First-principles data

WC run on ScSiIO6 (space group P312) finished: mean electron effective mass = 0.87 electron masses
HSE06 hybrid DFT run on GaBr2 (space group C2/m), at 1.5 GPa finished: mean electron effective mass = 0.35 electron masses
TPSS run on monoclinic SnAsS3 (space group C2/m, No. 12) finished: mean electron effective mass = 0.26 electron masses
r²SCAN+D4+SOC run on cubic Cs2NaNF6 (space group Fm-3m, No. 225), at 6 GPa finished: mean electron effective mass = 1.56 electron masses
rVV10 run on CdPbO2 (space group Pmm2), at 8 GPa finished: mean electron effective mass = 0.44 electron masses
HSE06+D3(BJ) run on monoclinic Br (elemental bromine) (space group C2/m, No. 12) (remark: doubtful) finished: mean electron effective mass = 0.49 electron masses
r2SCAN meta-GGA run on monoclinic CdAl4SbAs3Se (space group Pm, No. 6) (remark: doubtful) finished: mean electron effective mass = 0.15 electron masses
rev-vdW-DF2 run on monoclinic CaAu2GeS2Se2 (space group C2, No. 5), -2.4% (100) biaxial strain finished: mean electron effective mass = 0.30 electron masses
HSE06+D3(BJ) run on orthorhombic C2H2N2O (space group Pnma, No. 62) (remark: doubtful) finished: mean electron effective mass = 4.16 electron masses
mBEEF run on rhombohedral LiSbO3 (lithium metaantimonate) (space group R-3c, No. 167) finished: mean electron effective mass = 0.53 electron masses
v2-sregTM run on tetragonal K2CP2 (space group I4/mmm, No. 139) (remark: doubtful) finished: mean electron effective mass = 1.00 electron masses
r²SCAN+rVV10 run on rhombohedral MnS (manganese monosulfide) (space group R-3m, No. 166) finished: mean electron effective mass = 1.34 electron masses
HSE06+D3 run on monoclinic ZrS3 (zirconium trisulphide) (space group P21/m, No. 11), +4.5% shear, axes [001] and [010] finished: mean electron effective mass = 0.69 electron masses
DFT-LDA run on monoclinic MgAg2SiS2Se2 (space group C2, No. 5) finished: mean electron effective mass = 0.17 electron masses
DFT-LDA run on SnC (space group P63mc), -0.8% uniaxial strain along [11-20] finished: mean electron effective mass = 0.10 electron masses
r2SCAN meta-GGA run on tetragonal Ga2CS (space group P-4m2, No. 115) finished: mean electron effective mass = 0.27 electron masses
r2SCAN meta-GGA run on K2Li2HfSe4 (space group C2/m) (remark: doubtful) finished: mean electron effective mass = 0.48 electron masses
GGA-PBEsol run on trigonal Mg2Zn4S5Te (space group P3, No. 143) finished: mean electron effective mass = 0.17 electron masses
DFT-LDA run on monoclinic XeC2O4F2 (space group C2/m, No. 12) finished: mean electron effective mass = 2.35 electron masses
non-SCC DFTB+LJ (tight binding) run on monoclinic C6H12 (space group P21/c, No. 14), at 2 GPa (remark: doubtful) finished: mean electron effective mass = 7.12 electron masses
TASK run on orthorhombic PbSnS2 (space group Amm2, No. 38), +1% (001) biaxial strain finished: mean electron effective mass = 0.24 electron masses
r²SCAN+rVV10 run on triclinic C22H8S6 (space group P-1, No. 2), at 1 GPa (remark: doubtful) finished: mean electron effective mass = 7.80 electron masses
optB88-vdW run on montroydite (mercury oxide) (space group Pnma, No. 62), uniaxial [010] strain of -0.8% finished: mean electron effective mass = 1.22 electron masses
mTASK run on rhombohedral SnWS4 (space group R3m, No. 160) finished: mean electron effective mass = 0.39 electron masses
LDA+SOC run on As2SSe2 (space group C2/m), at 0.5 GPa finished: mean electron effective mass = 0.13 electron masses
HSE06+D3 run on rhombohedral C5N4 (space group R3c, No. 161), +4.5% shear, axes [1-100] and [11-20] (remark: doubtful) finished: mean electron effective mass = 2.35 electron masses
WC run on cubic TaCoSi (space group F-43m, No. 216) finished: mean electron effective mass = 1.47 electron masses
GLLB-SC run on monoclinic GaAlN2 (space group Cm, No. 8), -2.4% (001) biaxial strain finished: mean electron effective mass = 0.28 electron masses
r2SCAN meta-GGA run on triclinic BaAu2SnSeO3 (space group P1, No. 1) finished: mean electron effective mass = 0.54 electron masses
r2SCAN meta-GGA run on rhombohedral Y6WO12 (space group R-3, No. 148) (remark: doubtful) finished: mean electron effective mass = 6.12 electron masses
GGA-PBEsol run on orthorhombic TlVF8 (space group Amm2, No. 38) finished: mean electron effective mass = 0.50 electron masses
r2SCAN meta-GGA run on InAl7P2As6 (space group Pm) finished: mean electron effective mass = 0.32 electron masses